DFT results

crystal	space group	functional	optical reflectivity R at 450 nm [%]	optical reflectivity R at 550 nm [%]	optical reflectivity R at 633 nm [%]	optical reflectivity R at 650 nm [%]
SrCaAuSi3	Fmmm, No. 69	r²SCAN	47	42	39	39
MnRhPtGa	I-4m2, No. 119	r²SCAN	59	58	56	56
Zr4C3N	Pm-3m, No. 221	r²SCAN	36	34	35	35
Ti3Co2	P4/mmm	r²SCAN	53	49	48	48
Sr2Ag5Ga2	P4/mmm, No. 123	r²SCAN	61	63	60	59
LuCdSn	I4/mmm, No. 139	r²SCAN	53	53	49	48
SrCa2LaSe4	P2/m, No. 10	r2SCAN+rVV10	15	11	7	7
Y3Sb2As	I4/mmm, No. 139	r2SCAN+rVV10	37	38	38	38